compound, symmetry, system, method, result
zinc molybdate, "P-1, #2", Sb_Mo defect, "the study of a defect (r2SCAN, against HSE06's band edges, with one trapped carrier's self-interaction removed)", "defect's formation energy in mid-gap, under the growth that favours it 2.18 eV"
Y3Te2Se, "C2/m, #12", -, DFT (PBEsol), formation energy -1.55 eV/atom
Mg8B56N, "Pmm2, #25", no spin, r2SCAN meta-GGA, formation energy -0.14 eV/atom
Ga2BaSi2O8, "C2/c, #15", -, r2SCAN meta-GGA, formation energy -2.78 eV/atom
Bi2Ti2SrO, "P4/mmm, #123", -, r2SCAN+rVV10, magnetic moment 0.00 μB/atom
scheelite-type calcium molybdate(0 0 1), "I41/a, #88", -, r2SCAN meta-GGA, semilocal electron affinity 3.99 eV; semilocal ionisation energy 7.79 eV
Al4Fe3, "I4/mmm, #139", -, r2SCAN meta-GGA, density 5.16 g/cm³; energy above competing phases 56 meV/atom; cohesive energy 4.25 eV/atom; states at Fermi level 0.38 per eV per atom
HgRuTi4, "P4/mmm, #123", -, r2SCAN meta-GGA, formation energy -0.34 eV/atom
SrBa15O4F24, "Cm, #8", -, PBE0, magnetic moment 0.00 μB/atom
ordered Mg0.75Cd0.25S, "P-43m, #215", Cu_Mg defect, "the study of a defect (r2SCAN, along one configuration coordinate)", "width of the defect's emission band at half its height, at 300 K 0.33 eV; defect's Huang-Rhys factor 9.7"
Y2Si4CN6, "P21/c, #14", site: Y2, "r2SCAN+U ΔSCF, scaled to measurement", energy of Ce³⁺'s lowest 4f-5d absorption 2.95 eV; energy of Ce³⁺'s 5d-4f emission 2.47 eV
AgTl4Br4F, "Immm, #71", -, HSE06+D3, calculated band gap 2.60 eV